DFT results

self-trapped holes (a peroxide at charge +2) in amorphous In-Ga oxide (In:Ga = 1:5); HISS (remark: a learned potential made the glass; not checked against measurements, and a related check on crystals missed); s.d. of the (+2/0) transition energy level across sites at the valence band maximum (VBM) 0.17 eV; s.d. across sites at the valence band maximum of the transition energy level ε(+2/0), with the VBM as the energy zero 0.13 eV